Simulation summary

crystal & system & theory & proportion of H 1s character in the vertically ionised molecular orbital [%] & proportion of Y 5s character in the vertically ionised molecular orbital [%] & proportion of O 2p character in the vertically ionised molecular orbital [%] & proportion of Y 4d character in the vertically ionised molecular orbital [%] & ionized-orbital character not attributable to occupied free-atom shells (vertical ionization) [%] & RMS radius of the orbital vacated by vertical ionization [angstrom] \\
\hline
gaseous YH(OMe)2 & name: hydridodimethoxoyttrium & ωB97M-V//ωB97X-D3(BJ) & 68 & 11 & 10 & 6 & 4 & 1.7 \\